First-principles data

Compound, Space group, Case, Theory, Remark, Result
WMoSSe3, P2/m, "sheet, 2 layers", HISS, doubtful, m_h* (harmonic average over directions) 1.368 m_0
3R-ScCuO2, -, "Ge at the Cu position, on 1 of 7 sublattice sites", r2SCAN+rVV10, doubtful: it includes the strain energy of another functional's geometry, substitution energy 1.3 eV
AgC2O2, "P2_1/c, monoclinic", -, DFT-PBEsol, -, Voigt–Reuss–Hill shear modulus 8.71 GPa; polycrystalline Young's modulus (Hill) 23.07 GPa; Poisson's ratio ν_H in the Hill approximation 0.324
InHf5N4, C2/m, -, optB88-vdW, doubtful: it includes the strain energy of another functional's geometry, formation energy per atom -1.1 eV atom⁻¹
full-Heusler MnCo2Al, -, "Zn at the Mn position, on 1 of 8 sublattice sites", DFT-r2SCAN, -, density of states N(E) averaged over approximately E_F ± 0.4 eV 0.717 states/eV per atom; spin polarization P close to the Fermi level 3.48 %; total magnetic moment per cell 33.18 μB; maximum local spin moment 3.066 μB
Ti4C3O, "Cmmm, orthorhombic", "Ge at the C position (site 2 of 2), on 1 of 12 sublattice sites", DFT-HSE06, -, substitution energy 4.2 eV
CoGa3(100) surface, "P4_2/mnm, tetragonal", 9.3 Å thick layer, PET-OMat-S (machine-learned potential), -, surface energy γ 1.4 J/m²
NiAlP(110) surface, "F-43m, cubic", 7.7 Å thick layer, DFT-r2SCAN, -, mean distance to the closest neighbouring atom 2.320 Å; geometric slab thickness excluding atomic radii 5.881 Å; shortest interatomic contact 2.260 Å
ScCoH3, Cmcm, "(100) surface, 6.9 Å film", DFT-PBEsol, -, calculated bandgap 0.2 eV
Mo2Rh2Pt5, "C2/m, monoclinic", -, PET-MAD-S 1.6 (machine-learned potential), -, wavenumber of the lowest-lying optical phonon at the Brillouin zone centre (negative if imaginary) 85.62 cm^-1
ZrVAg(101) surface, "P4/nmm, tetragonal", 11.8 Å thick layer, DFT-PBEsol, -, density of states N(E) averaged over approximately E_F ± 0.2 eV 1.043 states/eV per atom
Ga3AlPSb3, "P3m1, trigonal", -, SevenNet-l3i5 (machine-learned potential), -, Voigt–Reuss–Hill shear modulus 21.82 GPa; polycrystalline Young's modulus (Hill) 56.56 GPa; second-order elastic constant C11 76.33 GPa; second-order elastic constant C12 33.20 GPa; second-order elastic constant C13 27.74 GPa; second-order elastic constant C33 86.43 GPa
Ca2CrN3, P-1, "(100) surface, 4.7 Å film", optB86b-vdW, -, ionization energy 2.8 eV
barium diazide(010) surface, "P2_1/m, monoclinic", 10.8 Å thick layer, DFT-HSE06, -, mean distance to the closest neighbouring atom 1.395 Å; geometric slab thickness excluding atomic radii 9.437 Å; shortest interatomic contact 1.150 Å
Li2TeI6, -, 2D sheet, DFT-r2SCAN, -, ionization energy 6.6 eV
MgHf4Zn5, "P4/mmm, tetragonal", -, DFT-r2SCAN, -, a-axis lattice constant 3.257 Å; lattice constant c 16.57 Å; density ρ 10.06 g/cc; mean distance to the closest neighbouring atom 2.828 Å; shortest interatomic contact 2.824 Å